Computed values

DFT (LDA) gives Pb substituting for Pd in Pd3In (Pm-3m) (1 in 24) a density of states within about 0.4 eV of the Fermi energy of 0.531 states/eV per atom.
DFT-PBEsol gives W substituting for Pd (W_{Pd}) in TaPd (P4/nmm, tetragonal) (25% W substitution) a density of states within about 0.4 eV of the Fermi energy of 0.760 states/eV per atom.
DFT-PBEsol gives SrNi2Si2 (I4/mmm, tetragonal) a density of states within about 0.4 eV of the Fermi energy of 0.627 states/eV per atom.
DFT-r2SCAN gives Te substituting for P (Te_{P}) in Ca5SbP2 (Fmmm, orthorhombic) (1 out of 8) a density of states within about 0.4 eV of the Fermi energy of 0.274 states/eV per atom.
r²SCAN+SOC predicts that a neutral vacancy on the Au sublattice (V_{Au}) (next to 1 Au, 1 Cu and 6 Sn) in CoAu2CuSn4 (P3m1, trigonal) (supercell of 32 atoms) has a density of states within about 0.4 eV of the Fermi energy of 0.490 states/eV per atom.
DFT-PBEsol predicts that neutral Y on the Pt site (Y_{Pt}) in Y2Pt2Bi (P4/mbm, tetragonal) (supercell of 30 atoms) (remark: doubtful) has a density of states within about 0.4 eV of the Fermi energy of 0.489 states/eV per atom.
PBEsol+SOC predicts that Sc2FePt (Fm-3m, cubic) has a density of states within about 0.4 eV of the Fermi energy of 0.514 states/eV per atom.
DFT-HSE06 gives InSnAu4Sb2Bi4 (Pm, monoclinic) (remark: doubtful: this method may have relaxed the cell to another structure than the given one) a density of states within about 0.4 eV of the Fermi energy of 0.343 states/eV per atom.